formula & system & functional & remark & bond length O-P [Å] & bond length O-Al (to the surface) [Å] & height above the adsorbate-free surface's top heavy atom [Å] \\
\hline
amorphous Al$_{2}$O$_{3}$ surface with OH at an areal density of 7.2 nm⁻² & O atom (bonded to P, and to Al of the surface) of intact adsorbed BuPO3H2, adsorbate coverage of 0.45 per nm² & r2SCAN+rVV10 & one small patch, and a learned potential made the glass; the surface is metastable, as it has a lower form & 1.51 & 1.85 & 0.0 \\